| compound | symmetry | theory | E_form [eV per atom] |
|---|---|---|---|
| Pt2PbGe2 | P63/mmc | r2SCAN+SOC | -0.30 |
| VMoNbS6 | Cm | rev-vdW-DF2 | -1.09 |